Simulation summary

Q: What does MS1 give for a neutral V_Sn center in trigonal La₂SnI₂ [P3̄m1] (35-atom host supercell, chemical potentials taken from the elemental phases) (remark: doubtful: it includes the strain energy of another functional's geometry)?
A: The formation energy is 2.54 eV.

Task: estimate the r2SCAN result for a neutral V_Mg center (next to 12 Mg, 1 Ni and 1 Sr) in monoclinic SrMg₁₁Ni [C2/m] (52-atom host supercell, chemical potentials taken from the elemental phases).
Answer: formation energy 0.99 eV

Task: estimate the SOGGA result for a neutral V_Mo center (site 1 of 2) in hexagonal WMo₄N₅ [P6̄m2] (40-atom host supercell, chemical potentials taken from the elemental phases) (remark: doubtful: it includes the strain energy of another functional's geometry).
Answer: formation energy 0.45 eV

Q: What does SG4 give for a neutral Pt_Si center (site 1 of 3) in tetragonal Y₂PtNi₃Si₄ [P4̄m2] (30-atom host supercell, chemical potentials taken from the elemental phases) (remark: doubtful: it includes the strain energy of another functional's geometry)?
A: The formation energy is 1.06 eV.

Task: estimate the r2SCAN result for a neutral Zr-on-Nb antisite (site 2 of 2) in ZrNb2N3 [R32] (48-atom cell, from the pure elements).
Answer: formation energy -1.07 eV

Task: estimate the MACE-MPA-0 (machine-learned potential) result for a neutral V_Ag center (site 1 of 4) in tetragonal Ag₅Al₃ [P4̄m2] (32-atom supercell, Ag-rich conditions).
Answer: formation energy 0.62 eV

Q: What does r2SCAN+rVV10 give for a neutral V_Nb center (next to 2 As and 4 P) in monoclinic Nb₄AsP₃ [Pc] (32-atom host supercell, chemical potentials taken from the elemental phases)?
A: The formation energy is 4.56 eV.

Task: estimate the PBEsol result for a neutral Cu_Ni center in triclinic Ni₂Cu₁₃ [P1̄] (30-atom supercell, Cu-rich conditions).
Answer: formation energy -0.01 eV

Q: What does PET-MAD-S 1.6 (machine-learned potential) give for a neutral Mo vacancy (next to 4 Se and 2 Te) in TaMoSe3Te [Pmm2] (24-atom cell, from the pure elements) (remark: doubtful: it includes the strain energy of another functional's geometry)?
A: The formation energy is 3.57 eV.

Task: estimate the HSE06 result for a neutral Co vacancy (site 1 of 2) in MgCo6Zn6 [Immm] (26-atom cell, from the pure elements) (remark: doubtful: it includes the strain energy of another functional's geometry).
Answer: formation energy 1.46 eV

Q: What does HSE06 give for a neutral Caᵢ center in tetragonal CaSnN₂ [I4̄2d] (32-atom host supercell, chemical potentials taken from the elemental phases) (remark: doubtful: it includes the strain energy of another functional's geometry)?
A: The formation energy is 2.76 eV.

Q: What does N12 give for a neutral F interstitial in KNa2P [Pmmn] (32-atom cell, from the pure elements) (remark: doubtful: it includes the strain energy of another functional's geometry)?
A: The formation energy is -4.35 eV.

Q: What does PET-OMat-S (machine-learned potential) give for a neutral Ge_Mg center in rhombohedral MgY₂GeO₆ [R3̄] (40-atom host supercell, chemical potentials taken from the elemental phases)?
A: The formation energy is 4.72 eV.

Q: What does PBEsol give for a neutral La_Zn center (4-fold site) in tetragonal LaZn₃Si [I4mm] (25-atom host supercell, chemical potentials taken from the elemental phases)?
A: The formation energy is 2.09 eV.

Task: estimate the PET-OMat-S (machine-learned potential) result for a neutral V_Te center (site 2 of 2) in tetragonal In₄BiTe₃ [I4/mmm] (32-atom host supercell, chemical potentials taken from the elemental phases).
Answer: formation energy 1.08 eV

Q: What does r2SCAN+D3(BJ)-ATM give for a neutral V_Cu center (site 2 of 3) in monoclinic Cu₃Zn [C2/m] (32-atom supercell, Zn-rich conditions)?
A: The formation energy is 0.93 eV.

Task: estimate the r2SCAN result for a neutral V_Y center in tetragonal BaYCo₄P₄ [P4/mmm] (40-atom host supercell, chemical potentials taken from the elemental phases) (remark: doubtful: the cells may be in different spin or electronic states, so their differences needn't come from the stated change).
Answer: formation energy 2.88 eV

Q: What does PET-OMat-S (machine-learned potential) give for a neutral Ru_Li center in monoclinic LiCa₂RuO₆ [P2₁/c] (40-atom host supercell, chemical potentials taken from the elemental phases)?
A: The formation energy is -0.23 eV.

Task: estimate the PBEsol result for a neutral Va_Mo center in tetragonal Mo₂VO₆ [P4₂/mnm] (36-atom host supercell, chemical potentials taken from the elemental phases) (remark: doubtful: the cell isn't fully relaxed).
Answer: formation energy 2.73 eV

Task: estimate the r2SCAN result for a neutral N_C center in rhombohedral CrNbCN [R3m] (28-atom host supercell, chemical potentials taken from the elemental phases).
Answer: formation energy -1.10 eV

Q: What does MACE-MPA-0 (machine-learned potential) give for a neutral V_O center (site 3 of 3) in monoclinic LaInO₃ [P2₁/m] (30-atom host supercell, chemical potentials taken from the elemental phases)?
A: The formation energy is 3.99 eV.

Task: estimate the r2SCAN+SOC result for a neutral V_Ag center in monoclinic MgAgF₄ [P2₁/c] (24-atom host supercell, chemical potentials taken from the elemental phases) (remark: doubtful: it includes the strain energy of another functional's geometry).
Answer: formation energy 3.16 eV

Task: estimate the PBEsol result for a neutral Zn_Nb center in tetragonal TiNbPdZn [P4mm] (32-atom host supercell, chemical potentials taken from the elemental phases).
Answer: formation energy 0.03 eV

Q: What does r2SCAN+D3(BJ) give for a neutral V_Sb center (site 2 of 7) in triclinic InGa₆Sb₇ [P1] (28-atom host supercell, chemical potentials taken from the elemental phases)?
A: The formation energy is 2.60 eV.